Calculated properties

With mBEEF, we obtain for hexagonal palladium silicide (Pd$_2$Si) (space group P-62m) ((10-10) in-plane biaxial strain of -2%) a density of states within about 0.2 eV of the Fermi level of 0.194 states/eV per atom.
With rev-vdW-DF2, we obtain for triclinic Cl$_7$FeTe (space group P1) (at 4 gigapascals) a net magnetic moment of 0.56 μB/atom.
With PBEsol, we obtain for tetragonal HgMgPd$_2$Sr (space group I-4m2) (remark: without LO-TO splitting) a highest zone-center phonon frequency of 220 cm-1.
Calculations on Ga5AlAs4Sb2 (space group P3m1) (+2.4% biaxial strain in the (0001) plane) with r²SCAN0 yield a calculated band gap of 0.95 eV.